DFT results

Q: What does HISS give for Al<sub>5</sub>AsN<sub>2</sub>P<sub>2</sub> in I-4m2, no. 119?
A: The V/N is 15.8 Å3/atom.

Task: estimate the AM05 result for RbIrS2 in P-3m1.
Answer: V/N 21.2 Å3/atom

Q: What does HSE06 hybrid DFT give for HfN<sub>3</sub>TiZr in P-3m1, no. 164?
A: The V/N is 10.9 Å3/atom.

Q: What does DFT (PBEsol) give for Cl<sub>5</sub>CoCs<sub>2</sub>F in I4mm, no. 107?
A: The V/N is 27.5 Å3/atom.

Q: What does PET-OMat-S+D3(BJ) (machine-learned potential) give for Br<sub>6</sub>KNaPb<sub>2</sub> in R3, no. 146 ([1-100] axis strained uniaxially by +2.4%)?
A: The V/N is 35.4 Å3/atom.

Q: What does r²SCAN+rVV10 give for MoCu2Ni in P4/mmm (remark: doubtful: a missing or small moment may come from starting with too little spin, or none)?
A: The V/N is 12.4 Å3/atom.

Q: What does r2SCAN meta-GGA give for CuRh<sub>2</sub>Ta in Fm-3m, no. 225?
A: The V/N is 14.2 Å3/atom.

Q: What does DFT (PBEsol) give for Al<sub>2</sub>AsGaN<sub>2</sub> in P3m1, no. 156?
A: The V/N is 14.1 Å3/atom.